First-principles data

At the LC-ωPBE level, a Ga dangling bond (backed by three As) near the interface of Al2O3 on In0.5Ga0.5As(110) (0.8 Å into the In0.5Ga0.5As from interface 2, the lower (110) face of In0.5Ga0.5As against Al2O3, total charge 0, reaction: Ga• + HF → Ga-F + H) (remark: one path at one site in one model; not checked against measurements) shows a reaction energy ΔE$_r$ with non-interacting reactants and non-interacting products of 0.35 eV.

According to HSE06, a Si dangling bond back-bonded to three Si atoms near the HfO$_2$/Si(001) interface (0.7 Å into the Si from interface 2, the lower (001) face of Si against HfO2, total charge 0, reaction: Si• + HCl → Si-Cl + H) (remark: one path at one site in one model; the bonds that change differ from those named; an end point may not be fully relaxed; not checked against measurements) has a reaction energy ΔE$_r$ with non-interacting reactants and non-interacting products of 0.42 eV.

At the r²SCAN level, a gallium dangling bond back-bonded to three nitrogen atoms near the interface of SiO$_2$ on polar GaN faces (0.7 Å into the GaN from interface 1, the Ga face, (0001), of GaN against SiO2, total charge 0, reaction: Ga• + HF → Ga-F + H) (remark: one path at one site in one model; may include a change elsewhere in the stack; not checked against measurements) shows a reaction energy ΔE$_r$ with non-interacting reactants and non-interacting products of 0.53 eV.

At the LC-ωPBE level, a Si dangling bond back-bonded to three Si atoms near the HfSiO$_4$/Si(001) interface (0.5 Å into the Si from interface 2, the lower (001) face of Si against HfSiO4, total charge 0, reaction: Si• + HCl → Si-Cl + H) (remark: one path at one site in one model; not checked against measurements) shows a reaction energy ΔE$_r$ with non-interacting reactants and non-interacting products of 0.60 eV.

According to HSE06, a gallium dangling bond back-bonded to three nitrogen atoms near the interface of SiO$_2$ on polar Al$_{0.25}$Ga$_{0.75}$N faces (0.6 Å into the Al0.25Ga0.75N from interface 1, the metal face, (0001), of Al0.25Ga0.75N against SiO2, total charge 0, reaction: Ga• + H2 → Ga-H + H) (remark: one path at one site in one model; not checked against measurements) has a reaction energy ΔE$_r$ with non-interacting reactants and non-interacting products of 1.21 eV.

According to HISS, a Si dangling bond (backed by three Si, a centre of the Pb family) near the interface of SiO$_2$ layer on Si$_{0.75}$Ge$_{0.25}$(110) strained to match silicon in-plane (0.7 Å into the Si0.75Ge0.25 from interface 2, total charge 0, reaction: Si• + HF → Si-F + H) (remark: one path at one site in one model; not checked against measurements) has a reaction energy ΔE$_r$ with non-interacting reactants and non-interacting products of 0.48 eV.